First-principles data

crystal	symmetry	system	functional	remark	result
cubic palladium disulfide	-	-	PET-OMat-S (machine-learned potential)	doubtful: the cell is unstable against strain in DFT	elastic tensor component C11 89.18 GPa; elastic tensor component C12 90.55 GPa; elastic tensor component C44 26.77 GPa
InBN2	P3m1, No. 156	-	MACE-MPA-0 (machine-learned potential)	-	elastic tensor component C11 74.43 GPa; elastic tensor component C12 314.0 GPa; elastic tensor component C13 94.12 GPa; elastic tensor component C33 473.1 GPa; elastic tensor component C44 71.83 GPa
NiMo	P-6m2, No. 187	-	PBEsol	doubtful: the cell is unstable against strain in DFT	elastic tensor component C11 260.4 GPa; elastic tensor component C12 325.4 GPa; elastic tensor component C13 153.5 GPa; elastic tensor component C33 428.5 GPa; elastic tensor component C44 94.17 GPa
CaBa2TeO6	I4/m, No. 87	-	PBE	doubtful: the cell is unstable against strain in DFT	elastic tensor component C11 182.0 GPa; elastic tensor component C12 69.89 GPa; elastic tensor component C13 60.48 GPa; elastic tensor component C33 193.0 GPa; elastic tensor component C44 -21.25 GPa
SnO2 (tin(IV) oxide)	P42/nmc, No. 137	-	rigid-ion Morse (force field)	doubtful: the cell is unstable against strain in DFT	elastic tensor component C11 322.9 GPa; elastic tensor component C12 210.8 GPa; elastic tensor component C13 23.70 GPa; elastic tensor component C33 170.5 GPa; elastic tensor component C44 -14.40 GPa
WSiC2	P3m1	-	MACE-MPA-0 (machine-learned potential)	-	elastic tensor component C11 252.2 GPa; elastic tensor component C12 246.6 GPa; elastic tensor component C13 134.3 GPa; elastic tensor component C33 411.8 GPa; elastic tensor component C44 -1831 GPa
Sn3SeTe2	P-3m1, No. 164	-	CHGNet 0.3.0 (machine-learned potential)	-	elastic tensor component C11 25.62 GPa; elastic tensor component C12 28.03 GPa; elastic tensor component C13 25.52 GPa; elastic tensor component C33 28.47 GPa; elastic tensor component C44 -3.26 GPa
Cu2O (red copper oxide)	Fm-3m, No. 225	-	PBE	doubtful: the cell is unstable against strain in DFT	elastic tensor component C11 150.8 GPa; elastic tensor component C12 104.6 GPa; elastic tensor component C44 -21.93 GPa
YSbGa4Al2N8	I-4m2, No. 119	-	PET-OMat-S (machine-learned potential)	-	elastic tensor component C11 13.24 GPa; elastic tensor component C12 292.3 GPa; elastic tensor component C13 110.0 GPa; elastic tensor component C33 185.4 GPa; elastic tensor component C44 -18.81 GPa
GaPbMn6C2	P4/mmm, No. 123	-	SevenNet-0 (machine-learned potential)	-	elastic tensor component C11 179.4 GPa; elastic tensor component C12 79.01 GPa; elastic tensor component C13 84.29 GPa; elastic tensor component C33 212.5 GPa; elastic tensor component C44 -15.53 GPa
AgLiSe	P4/nmm, No. 129	-	MACE-MPA-0 (machine-learned potential)	-	elastic tensor component C11 73.33 GPa; elastic tensor component C12 30.42 GPa; elastic tensor component C13 28.37 GPa; elastic tensor component C33 59.18 GPa; elastic tensor component C44 -17.42 GPa; largest normal-mode wavenumber at the simulation cell's Brillouin-zone center 372.0 1/cm
TiGe	P63mc, No. 186	lattice fixed to that of SnGe	PET-MAD-S 1.6 (machine-learned potential)	-	elastic tensor component C11 29.10 GPa; elastic tensor component C12 26.32 GPa; elastic tensor component C13 33.24 GPa; elastic tensor component C33 28.26 GPa; elastic tensor component C44 6.30 GPa
BiAuIn2	F-43m, No. 216	-	PET-OMat-S (machine-learned potential)	-	elastic tensor component C11 38.62 GPa; elastic tensor component C12 46.68 GPa; elastic tensor component C44 -9.89 GPa
SnZnO2	P4mm, No. 99	-	PBE+D3(BJ)	doubtful: the cell is unstable against strain in DFT	elastic tensor component C11 90.55 GPa; elastic tensor component C12 83.88 GPa; elastic tensor component C13 9.70 GPa; elastic tensor component C33 20.60 GPa; elastic tensor component C44 -5.15 GPa